Computed values

According to GGA-PBEsol, AlInSrTe4 in P4/nbm has a formation energy from the elements of -0.76 eV per atom.